First-principles data

crystal & space group & case & method & remark & WF [eV] \\
\hline
Ge3SiC4 & Cm & (010) surface, 9.8 Å film & HSE12 & doubtful & 4.81 \\